single H₂O (molecular or dissociated into 2 OH) in a-InZnO (In:Zn = 1:3), at a site beside a void where it rests at charge 0 as two hydroxyls, with O bonded to Zn at 2.00 Å, In at 2.14 Å, Zn at 2.15 Å, and O bonded to Zn at 1.94 Å, Zn at 2.02 Å, Zn at 2.10 Å, Fermi level at the conduction band minimum, against water vapour by DD-PBE0 (remark: a learned potential made the glass; not checked against measurements, and a related check on crystals missed; without dispersion; one site in one model) -> charged-state formation energy (q = 0) -1.20 eV
GaN (P63mc), recoiling N atom, wurtzite structure, bonded to 4 Ga, 192-atom cell at 0 K, kicked about 3° off the line of one of its bonds, towards that neighbour, 3° from pointing at a bonded neighbour, 71° from the c axis, on a line that passes 0.1 Å from the Ga atom 1.9 Å ahead by r²SCAN molecular dynamics -> peak displacement of the struck atom (11.9 eV recoil) 1.60 Å, peak displacement of the struck atom (14.3 eV recoil) 1.73 Å, peak displacement of the struck atom (17.2 eV recoil) 1.89 Å, peak displacement of the struck atom (20.6 eV recoil) 2.07 Å, peak displacement of the struck atom (24.8 eV recoil) 2.34 Å, peak displacement of the struck atom (27.1 eV recoil) 2.55 Å
adsorbate-free Ag(111) surface, ordered monolayer of the phosphonic acid C8H19O3P (R-PO(OH)2 → RPO3* + H2, R = octyl), 3.47 molecules per nm², 1 per cell by rev-vdW-DF2 (remark: this kind of calculation missed its lab check; such changes were mostly too negative) -> coating-induced work function change 0.16 eV
In in place of one Ti atom 0.2 Å below the Si/Ti-terminated Ti5Si3(0001) surface by rev-vdW-DF2 -> signed vertical distance of In above the clean slab's top atoms 0.10 Å, deviation of the indium atom from the regular lattice position 0.36 Å, shortest In–Si distance 2.74 Å, shortest In–Ti distance 2.94 Å, atoms-in-molecules (AIM) charge of indium -0.12 e, largest shift in a host atom's position 0.31 Å
TaCl5/fluorinated m-ZrO2(-111) (18.0 F nm⁻²), coverage 0.75 per nm², intact by rev-vdW-DF2//r²SCAN+rVV10 (remark: not checked against measurements; the surface is metastable, as it has a lower form; a bond of the surface opens) -> ΔE_ads (negative means binding) -0.68 eV
monoclinic HfO2 (P21/c), Mg on Hf's site next to Ta on Hf's site, charge 0, spin 1/2, about C1 symmetry, nucleus: Ta with 7 O at 1.88 to 2.27 Å, part of the defect, 3.72 Å from the atom with the most spin by DD-PBE0 on HSE06 geometries (remark: transition-metal guests' couplings missed their lab check; this charge is never the stable one; the PAW potential made test molecules' isotropic parts too large; the isotropic part lacks core polarization) -> isotropic hyperfine interaction parameter for tantalum-181 -1.03 MHz
magnesium oxide MgO (Fm-3m), Ag substituting for Mg, charge -1, atom: Mg with 6 O at 1.95 to 2.12 Å, 4.3 Å from the defect by r2SCAN -> ground-state Bader charge of Mg 1.66 e, change in Mg Bader charge relative to the perfect crystal -0.01 e
the aqueous equilibrium [Pb(C2H7O7P2)(H2O)4]⁺ ⇌ [Pb(C2H6O7P2)(H2O)3] + H2O + H⁺, ligand, in any protonation state: 1-hydroxyethane-1,1-diphosphonate by r²SCAN-D4/SMD//B3LYP-D4 with 12 explicit outer waters (remark: the same calculation in ωB97M-V/SMD missed its lab check; the method's mean absolute error on like measurements is 2.6 log units) -> acidity constant pK_a at 25 °C 0.3